Simulation summary

Formula, Space group, System, Functional, Density of states within about 0.2 eV of the Fermi level [states/eV per atom]
ScIrAl2, -, "(001) film, about 14 Å thick (on the ordered crystal's own axes), with Si for the outermost Al", DFT (PBEsol), 0.496
Ag6Au2Sb, -, "(010) thin film, film thickness ~13 Å, plane indexed on the ordered lattice", HSE06 hybrid DFT, 0.274
GaInAu3Sb, -, "(100) thin film, about 8 Å thick, orientation given in the ordered crystal's axes, with aluminum in place of the outermost indium", SG4, 0.366
BaAl2Ge2, I4/mmm, "(101) surface, 16.1 Å film", HSE06 hybrid DFT, 0.195